According to r²SCAN+rVV10, a 4-atom Cu cluster on Ru(0001), with a quarter layer of O in hcp hollows (2×2) (unreacted with the surface) (remark: this method missed its lab check; rests on an intact structure that is metastable against reacting with the surface; the slab's magnetism may be an artefact) has an energy of the heaped or upright form less the flat-lying form of 0.72 eV.
At the RPBE level, a supported Mo_6 cluster on bare TiC(100) (unreacted with the surface) (remark: the same calculation in r2SCAN+rVV10 missed its lab check) shows an energy of the heaped or upright form less the flat-lying form of 1.25 eV.
At the r²SCAN+rVV10 level, a 6-atom Ni cluster on Ta(110) (unreacted with the surface) (remark: this method missed its lab check) shows an energy of the heaped or upright form less the flat-lying form of 1.63 eV.
According to HSE06+D3(BJ)//r²SCAN+rVV10, a 4-atom W cluster on α-cristobalite SiO2(101) with 4.9 NH2 per nm² (unreacted with the surface) (remark: the same calculation in r2SCAN+rVV10 missed its lab check; may include a change of the surface itself; rests on an intact structure that is metastable against reacting with the surface; the surface is metastable, as it has a lower form; the flat form isn't level) has an energy of the heaped or upright form less the flat-lying form of 0.62 eV.
At the HSE06+D3(BJ)//r²SCAN+rVV10 level, Sb_4 cluster supported on a WS2 monolayer (unreacted with the surface) (remark: the same calculation in r2SCAN+rVV10 missed its lab check; the flat form isn't level) shows an energy of the heaped or upright form less the flat-lying form of -1.62 eV.
At the r²SCAN+rVV10 level, a supported Zn_2 cluster on bare AlN(10-10) (unreacted with the surface) (remark: this method missed its lab check; the heaped form may be barely stable, or a saddle) shows an energy of the heaped or upright form less the flat-lying form of 0.52 eV.
According to r²SCAN+rVV10, Cu_3 on Mo(110)-(2×1)-O (0.5 ML, threefold hollow sites) (unreacted with the surface) (remark: this method missed its lab check) has an energy of the heaped or upright form less the flat-lying form of 1.23 eV.
At the HSE06+D3(BJ)//r²SCAN+rVV10 level, the clean α-Al2O3(0001) surface with an adsorbed Ir_4 cluster (unreacted with the surface) (remark: the same calculation in r2SCAN+rVV10 missed its lab check; the program warned about an electronic state; the flat form isn't level) shows an energy of the heaped or upright form less the flat-lying form of -0.06 eV.
At the rev-vdW-DF2 level, a 3-atom Pt cluster on bare wurtzite ZnO(10-10) (unreacted with the surface) (remark: the same calculation in r2SCAN+rVV10 missed its lab check; rests on an intact structure that is metastable against reacting with the surface; the flat form isn't level) shows an energy of the heaped or upright form less the flat-lying form of 0.53 eV.
According to HSE06+D3(BJ)//r²SCAN+rVV10, a 6-atom Sn cluster on Si(111), with one H on each top Si atom (unreacted with the surface) (remark: the same calculation in r2SCAN+rVV10 missed its lab check; the flat form isn't level) has an energy of the heaped or upright form less the flat-lying form of -1.24 eV.
At the rev-vdW-DF2 level, graphene with an adsorbed Pd_5 cluster (unreacted with the surface) (remark: the same calculation in r2SCAN+rVV10 missed its lab check) shows an energy of the heaped or upright form less the flat-lying form of -1.20 eV.
At the RPBE level, a supported Mo_5 cluster on bare NiAl(110) (unreacted with the surface) (remark: the same calculation in r2SCAN+rVV10 missed its lab check) shows an energy of the heaped or upright form less the flat-lying form of -0.10 eV.